Simulation summary

Q: What does r2SCAN+rVV10 give for Hf0.5Zr0.5O2:Ga (Pca2₁, 12.5% cation-site substitution, 3.12% of O sites vacant for charge balance) (0% biaxially strained (001) film, disorder represented by a single Hf14Zr14Ga4O62 SQS, concerted polarization flip via Pbcm as the oxygens pass between cations from one side of their plane to the other) (remark: includes an atom's hop to another site)?
A: The V‡ per cation site is 32.78 Å^3 and the calculated energy gap (at the transition state) is 4.0 eV.